Crystal, Case, Method, Remark, NQCC C_Q for Ga-71 [MHz]
amorphous InGaZnO4 with a low mass density of 5.53 g cm⁻³, "Ga atom (bonded to 4 O; 2.48 Å from the defect) at an O vacancy (charge +2; the missing O was bonded to 1 In and 2 Ga; nearest metals In at 2.3 Å, Ga at 2.5 Å, Zn at 2.9 Å, Ga at 3.1 Å and Ga at 3.5 Å)", HSE06 on r2SCAN geometries, such values missed their lab check; a learned potential made the glass, 20.2